Crystal, Symmetry, Functional, Volume [Å³/atom]
Ta3V2Pd, "Cmmm, orthorhombic", MACE-MPA-0 (machine-learned potential), 16.0
CsLiPbSe2, C2/m, DFT (PBEsol), 33.7